Formula & System & Method & Remark & E(+1/0) − E_V(β-Ga2O3) [eV] \\
\hline
interstitial H near the interface of amorphous Al2O3 on β-Ga2O3(-201) & 0.0 Å into the β-Ga2O3 from interface 2, bonded to 1 O at charge +1, bonded to 1 Ga at charge -1 & TASK & one site in one model; one charge is only metastable; the H stays a proton, with its electrons on the stack's own atoms; the same calculation in HSE06 missed its lab check & 4.79 \\